Simulation summary

Formula & Symmetry & Theory & Result \\
\hline
Zr4GeP & P4/mcc & r2SCAN meta-GGA & mean Zr Bader volume 18.3 Å3; mean Ge Bader volume 21.9 Å3; mean P Bader volume 20.3 Å3 \\
C4H16Cl4N2O2Pd & P2_1/c & r²SCAN+rVV10 & mean N Bader volume 10.2 Å3; mean H Bader volume 4.1 Å3; mean Pd Bader volume 21.6 Å3; mean C Bader volume 7.8 Å3; mean O Bader volume 20.5 Å3; mean Cl Bader volume 28.8 Å3 \\
Na4Ce2Br9 & P-3c1 & r²SCAN+U & mean Na Bader volume 9.9 Å3; mean Ce Bader volume 23.2 Å3; mean Br Bader volume 43.9 Å3 \\
double perovskite Ca2CrReO6 & - & r²SCAN+U & mean Ca Bader volume 11.2 Å3; mean Cr Bader volume 7.5 Å3; mean Re Bader volume 10.1 Å3; mean O Bader volume 12.0 Å3 \\
TaCr & P6_3/mmc & r2SCAN meta-GGA & mean Ta Bader volume 16.8 Å3; mean Cr Bader volume 13.4 Å3 \\
CsRbGeCl4 & I4mm & r²SCAN+rVV10 & mean Cs Bader volume 38.4 Å3; mean Rb Bader volume 29.3 Å3; mean Ge Bader volume 15.5 Å3; mean Cl Bader volume 33.4 Å3 \\
Cu3Si & C2/m & r2SCAN meta-GGA & mean Cu Bader volume 11.2 Å3; mean Si Bader volume 13.0 Å3 \\
L12 YAl3 & Pm-3m & r2SCAN meta-GGA & mean Y Bader volume 15.6 Å3; mean Al Bader volume 20.3 Å3 \\
HfPd14Cu & P4/mmm & r2SCAN meta-GGA & mean Hf Bader volume 11.8 Å3; mean Pd Bader volume 15.5 Å3; mean Cu Bader volume 11.5 Å3 \\
La2MgGe2 & P4/mbm & r2SCAN meta-GGA & mean La Bader volume 25.1 Å3; mean Mg Bader volume 16.1 Å3; mean Ge Bader volume 32.3 Å3 \\
PbTe3 & Im-3m & r²SCAN+rVV10 & mean Pb Bader volume 27.6 Å3; mean Te Bader volume 35.0 Å3 \\
Y6Ni2N & P21/c & r2SCAN meta-GGA & mean Y Bader volume 19.8 Å3; mean Ni Bader volume 34.4 Å3; mean N Bader volume 16.1 Å3 \\